crystal  case  functional  remark  result
iridium adatom on Ir(111) with preadsorbed oxygen at an areal density of 5.8 O atoms/nm²  1.03 nm² cell  rev-vdW-DF2  this method missed its lab check on clean surfaces  formation energy relative to Ir(s) 1.52 eV; change in adsorbate binding energy from the clean surface (positive = weakened, negative = strengthened) -0.31 eV
NHN adsorbed on Rh(211)  -  rev-vdW-DF2  this method missed its lab check  energy of formation from NH$_{3}$(g) and H$_{2}$(g) 0.88 eV
F_i in a melt-quenched a-InGaZnO$_{4}$ model, dT/dt = -270 K/ps during the quench  at a site where it rests at charge -1 as a fluoride ion, with F bonded to Zn at 2.21 Å, In at 2.21 Å, In at 2.28 Å, Fermi level at the conduction band minimum, against ½F2  r²SCAN  a learned potential made the glass; not checked against measurements; one site in one model  E$_{form}$, charge state -1 -3.36 eV
substitutional F at the O site in a-InGaZnO with In:Ga:Zn = 3:1:2  at an O site originally bonded to In at 2.03 Å, In at 2.05 Å, In at 2.08 Å, Fermi level at the conduction band minimum, against ½F2 and ½O2  HSE  a learned potential made the glass; not checked against measurements; one site in one model  E$_{form}$, charge state +1 -0.85 eV; E$_{form}$, charge state -1 0.94 eV
N on O's site in amorphous Ga2O3  at an O site originally bonded to Ga at 1.82 Å, Ga at 1.87 Å, Ga at 2.16 Å, Fermi level at the conduction band minimum, against ½N2 and ½O2  r²SCAN  a learned potential made the glass; not checked against measurements, and a related check on crystals missed; one site in one model  E$_{form}$, charge state +1 6.03 eV; E$_{form}$, charge state -1 3.10 eV
CH$_{3}$CH$_{2}$CH adsorbate on Ru(0001)  -  r2SCAN+rVV10//rev-vdW-DF2  the same calculation in rev-vdW-DF2 missed its lab check  energy of formation from CH$_{4}$(g) and H$_{2}$(g) 1.53 eV
Al(acac)Cl adsorbed on Al/Rh-terminated RhAl(110)  acac: acetylacetonate  r2SCAN+rVV10//rev-vdW-DF2  the same calculation in rev-vdW-DF2 missed its lab check  formation energy relative to Al(s), CH$_{4}$(g), H$_{2}$O(g), HCl(g) and H$_{2}$(g) 0.77 eV
CH$_{3}$O adsorbate on Pt(111)  -  RPBE//rev-vdW-DF2  the same calculation in rev-vdW-DF2 missed its lab check  ΔE$_{f}$ (vs. CH$_{4}$(g), H$_{2}$O(g), H$_{2}$(g)) 2.50 eV
CHC(C)O adsorbate on Mo(111)  -  optB88-vdW//rev-vdW-DF2  the same calculation in rev-vdW-DF2 missed its lab check  ΔE$_{f}$ (vs. CH$_{4}$(g), H$_{2}$O(g), H$_{2}$(g)) 2.32 eV
(CH$_{3}$)$_{3}$CN on tetragonal MoSi$_{2}$(112) with Si termination  -  rev-vdW-DF2  this method missed its lab check  ΔE$_{f}$ (vs. CH$_{4}$(g), NH$_{3}$(g), H$_{2}$(g)) 1.70 eV
CCCH$_{2}$CHO adsorbate on W(110)  -  r2SCAN+rVV10//rev-vdW-DF2  the same calculation in rev-vdW-DF2 missed its lab check  ΔE$_{f}$ (vs. CH$_{4}$(g), H$_{2}$O(g), H$_{2}$(g)) 2.42 eV
N(CH3)2 adsorbed on Si-terminated C54-TiSi2(111)  -  RPBE//rev-vdW-DF2  the same calculation in rev-vdW-DF2 missed its lab check  ΔE$_{f}$ (vs. CH$_{4}$(g), NH$_{3}$(g), H$_{2}$(g)) 2.11 eV
atomic O adsorbed on Al-terminated θ-CuAl2(001)  -  optB88-vdW//rev-vdW-DF2  the same calculation in rev-vdW-DF2 missed its lab check  energy of formation from H$_{2}$O(g) and H$_{2}$(g) -2.29 eV
CH$_{2}$CHCH$_{2}$O adsorbate on Cu(111)  -  rev-vdW-DF2  this method missed its lab check  ΔE$_{f}$ (vs. CH$_{4}$(g), H$_{2}$O(g), H$_{2}$(g)) 3.39 eV
self-localized holes in the peroxide configuration (q = +2) in an amorphous In-Zn-O network with 1 In to every 3 Zn  mean over sites at the top of the valence band, Fermi level at the conduction band minimum, against the perfect film  HSE  a learned potential made the glass; not checked against measurements, and a related check on crystals missed  E$_{form}$, charge state +2 2.55 eV
N on O's site in amorphous In-Ga-Zn oxide (In:Ga:Zn = 4:2:3)  at an O site originally bonded to Ga at 1.82 Å, Zn at 1.97 Å, Zn at 2.02 Å, In at 2.26 Å, Fermi level at the conduction band minimum, against ½N2 and ½O2  HSE06 (relaxed in HSE06)  a learned potential made the glass; not checked against measurements, and a related check on crystals missed; one site in one model  E$_{form}$, charge state +1 5.98 eV; E$_{form}$, charge state 0 5.14 eV; E$_{form}$, charge state -1 4.10 eV